Calculated properties

SevenNet-0 (machine-learned potential) predicts that the (010) face of monoclinic AlBN2 [Cm, no. 8] (4.1 Å thick film) has a γ_surf of 1.82 J/m².

PET-OMAD-S (machine-learned potential) gives a neutral Cu vacancy (site 1 of 2) in BaCu3O4 [Cmmm] (32-atom cell, from the pure elements) an E_f of 0.65 eV.

PBE+D3(BJ) gives a sheet of monoclinic VSnS4 [P2/m, no. 10] (1 layer thick) a work function φ of 5.94 eV.

PBE+D3(BJ) predicts that a neutral missing Ga atom in wurtzite GaN [P6_3mc, no. 186] (36-atom supercell, Ga-rich conditions) (remark: doubtful: it includes the strain energy of another functional's geometry) has an E_f of 7.44 eV.

DFT (PBE) predicts that the (11-20) face of rhombohedral ordered Sc0.5Ga0.5N [R-3m, no. 166] (9.3 Å thick film) (remark: doubtful: it includes the strain energy of another functional's geometry) has a γ_surf of 2.01 J/m².

DFT (PBE) gives the (11-20) surface of breithauptite (NiSb) [P63/mmc] (3.9 Å film) a density of states within about 0.4 eV of the Fermi energy of 0.568 states/eV per atom.

DFT (PBEsol) gives the (100) surface of Co3Pd [Imm2] (6.4 Å film) a net spin moment of 1.49 Bohr magnetons per atom.

HSE06@PBE predicts that the (001) surface of rock-salt PbSe [Fm-3m] (6.1 Å film) has an ionization potential (IP) of 4.60 eV.

DFT (PBEsol) gives the (110) face of NaCl-type InTe (13.1 Å thick film) a work function φ of 4.37 eV.

optB88-vdW predicts that the (11-20) face of hexagonal BaAgAs [P6_3/mmc, no. 194] (9.0 Å thick film) has an E_vac − E_CBM of 3.15 eV.

DFT (PBE) gives In at the Ge position (site 1 of 2) in tetragonal ordered Hf0.5Zr0.5GeO4 [I-4, no. 82] (1/4 substitution) a calculated energy separation between the highest filled and lowest empty states of 0.000 eV.

HSEsol gives the (11-20) face of trigonal CdHgZnTe3 [P3m1, no. 156] (6.7 Å thick film) an E_vac − E_CBM of 3.65 eV.

DFT (PBE) predicts that the (10-10) surface of ZrMoP [P-62m] (17.9 Å film) has a work function φ of 3.29 eV.

DFT (LDA) gives a neutral Zr antisite on the Se site (site 4 of 5) in a sheet of Hf2ZrSe5Te (27 atoms per supercell) a density of states within about 0.4 eV of the Fermi energy of 0.377 states/eV per atom.

DFT (PBE) gives Pb substituting for V in Zr3VN4 [P4/mmm] (1 in 4) a substitution energy E_sub of 4.49 eV.

DFT (r2SCAN) predicts that pyrite IrO2 (remark: doubtful) has a density of states within about 0.4 eV of the Fermi energy of 0.612 states/eV per atom.